Calculated properties

[LDA on r2SCAN+rVV10 geometries] 10-cation-layer rutile (P42/mnm) TiO2(001) slab in vacuum, 2×2 cell, 4 × (O → 2 F) on each face, 84 Å² cell (remark: not checked against measurements; these methods wrongly put other TiO2 phases below rutile): energy relative to the bulk rutile (P42/mnm) phase and free HF and H2O at 0 K = -26.0 meV per cation